Simulation summary

1. bare (111)-oriented nickel surface, ordered monolayer of the thiol C11H24OS (R-SH → RS* + ½ H2, R = 11-hydroxyundecyl), 4.81 molecules per nm², 1 per cell: r²SCAN+rVV10 on rev-vdW-DF2 geometries (remark: not checked against measurements; uncertain by about 0.2 μB) adsorption-induced change in the spin magnetic moment of the ferromagnetic slab -0.4 μB per molecule